DFT results

Compound & Space group & Theory & Small-sphere absorption in water over the 400–700 nm range [μm²/μm³] & Small-sphere absorption in water over the 700–1350 nm range [μm²/μm³] \\
\hline
La2Ni4CuP3 & P-4m2 & DFT-r2SCAN & 17 & 6.8 \\